Computed values

formula & system & theory & remark & ΔE_seg from a substitutional site in bulk RuAl (negative = attractive) [eV] \\
\hline
S substituting for Ru at the Σ7 (321)[-111] symmetric tilt grain boundary in CsCl-type RuAl & substituting for Ru 0.9 Å from the boundary plane, one solute atom per 1.00 nm² & r²SCAN & not checked against measurements & -1.26 \\